Computed values

* Al1 Ca2 Si1 (space group Amm2, orthorhombic), (010) surface, 15.5 Å thick layer: r2SCAN average nearest-neighbor distance 2.814 Å, film thickness t from the outermost nuclear positions 13.63 Å, smallest interatomic separation 2.457 Å
* YWO4 (space group Cmmm), (010) surface, 13.8 Å film: r2SCAN average nearest-neighbor distance 1.998 Å, film thickness t from the outermost nuclear positions 12.92 Å, smallest interatomic separation 1.889 Å
* Ca2 La1 O6 Ta1 (space group C2/m, monoclinic), (010) surface, 8.8 Å thick layer: HSE06 average nearest-neighbor distance 2.076 Å
* As2 Ga2 In1 Sb1 (space group Imm2, orthorhombic), (100) surface, 8.4 Å thick layer: r2SCAN average nearest-neighbor distance 2.510 Å, film thickness t from the outermost nuclear positions 7.220 Å, smallest interatomic separation 2.427 Å
* double perovskite Sr$_{2}$CuWO$_{6}$, (100) surface, 8.0 Å thick layer: r2SCAN average nearest-neighbor distance 1.974 Å, film thickness t from the outermost nuclear positions 8.098 Å, smallest interatomic separation 1.756 Å
* Bi2 F1 In1 O4 (space group C2/m, monoclinic), (010) surface, 5.1 Å thick layer: HSE06 average nearest-neighbor distance 2.111 Å, film thickness t from the outermost nuclear positions 3.437 Å, smallest interatomic separation 1.954 Å
* C1 Cr1 Mo2 N2 (space group P$\bar{6}$m2, hexagonal), (11$\bar{2}$0) surface, 5.6 Å thick layer: r2SCAN average nearest-neighbor distance 1.997 Å, film thickness t from the outermost nuclear positions 4.153 Å, smallest interatomic separation 1.873 Å
* Y3Cu (space group P4/mmm), (110) surface, 7.3 Å film: r2SCAN average nearest-neighbor distance 3.026 Å, film thickness t from the outermost nuclear positions 4.758 Å, smallest interatomic separation 2.878 Å
* Ge1 O4 Zr1 (space group I4$_{1}$/amd, tetragonal), (110) surface, 7.1 Å thick layer: HSE06 average nearest-neighbor distance 1.816 Å, film thickness t from the outermost nuclear positions 6.672 Å, smallest interatomic separation 1.738 Å
* O3 Sn1 Sr1 (space group R$\bar{3}$c, rhombohedral), (11$\bar{2}$0) surface, 8.6 Å thick layer: HSE06 average nearest-neighbor distance 2.092 Å, film thickness t from the outermost nuclear positions 7.833 Å, smallest interatomic separation 1.938 Å
* Ga2 Ge4 Ir4 Sr1 (space group I$\bar{4}$2m, tetragonal), (001) surface, 4.5 Å thick layer: r2SCAN average nearest-neighbor distance 2.500 Å, film thickness t from the outermost nuclear positions 3.576 Å, smallest interatomic separation 2.432 Å
* Y5PtZn4 (space group P4/mmm), (110) surface, 7.5 Å film: r2SCAN average nearest-neighbor distance 2.986 Å, film thickness t from the outermost nuclear positions 5.033 Å, smallest interatomic separation 2.832 Å
* Fe2 Mg1 Sc3 (space group P4/mmm, tetragonal), (110) surface, 4.4 Å thick layer: r2SCAN average nearest-neighbor distance 2.445 Å, film thickness t from the outermost nuclear positions 3.469 Å, smallest interatomic separation 2.309 Å
* Al2 Cu3 Ti1 (space group P6$_{3}$/mmc, hexagonal), (10$\bar{1}$0) surface, 3.5 Å thick layer: r2SCAN average nearest-neighbor distance 2.445 Å, film thickness t from the outermost nuclear positions 2.584 Å, smallest interatomic separation 2.372 Å
* As1 Ga4 In1 Sb4 (space group R3m, rhombohedral), (11$\bar{2}$0) surface, 6.5 Å thick layer: r2SCAN average nearest-neighbor distance 2.609 Å, film thickness t from the outermost nuclear positions 5.244 Å, smallest interatomic separation 2.421 Å
* Bi2Sb2STe5 (space group Cm), sheet, 2 layers: r²SCAN+D3(BJ) average nearest-neighbor distance 2.943 Å, thickness t measured between outermost atomic centres 17.85 Å, mean layer spacing 10.38 Å
* Ag8In3 (space group C2/m), (100) surface, 4.5 Å film: r2SCAN average nearest-neighbor distance 2.834 Å, film thickness t from the outermost nuclear positions 3.335 Å, smallest interatomic separation 2.775 Å
* Br4 Cl2 Mn1 Tl2 (space group I4/mmm, tetragonal), (101) surface, 11.4 Å thick layer: HSE06 average nearest-neighbor distance 2.586 Å, film thickness t from the outermost nuclear positions 8.893 Å, smallest interatomic separation 2.255 Å
* Ir1 Sn4, slab cut parallel to the (100) plane, ≈13 Å thick, Sn → Ge substitution at the outermost Sn sites: PBEsol average nearest-neighbor distance 2.626 Å, thickness t measured between outermost atomic centres 11.48 Å, nearest-neighbor distance between a substituted site and the rest of the film 2.396 Å
* Cu4 Ge4 Ta5 (space group I4/m, tetragonal), (101) surface, 3.4 Å thick layer: r2SCAN average nearest-neighbor distance 2.491 Å, film thickness t from the outermost nuclear positions 2.909 Å, smallest interatomic separation 2.416 Å
* Au3 Bi2 In2 (space group C2/m, monoclinic), (110) surface, 12.2 Å thick layer: PBEsol average nearest-neighbor distance 2.790 Å, film thickness t from the outermost nuclear positions 10.18 Å, smallest interatomic separation 2.727 Å
* Ge1 Si1 Ti1 Zr1 (space group Pm, monoclinic), (010) surface, 12.9 Å thick layer: r2SCAN average nearest-neighbor distance 2.561 Å, film thickness t from the outermost nuclear positions 11.44 Å, smallest interatomic separation 2.451 Å
* Co1 Ni2 Ru3 (space group Cm, monoclinic), (010) surface, 5.2 Å thick layer: PBEsol average nearest-neighbor distance 2.415 Å, film thickness t from the outermost nuclear positions 3.724 Å, smallest interatomic separation 2.395 Å
* Cs1 Se4 Tl1 Y2 (space group P$\bar{6}$m2, hexagonal), (11$\bar{2}$0) surface, 4.1 Å thick layer: r2SCAN average nearest-neighbor distance 2.912 Å, film thickness t from the outermost nuclear positions 2.990 Å, smallest interatomic separation 2.725 Å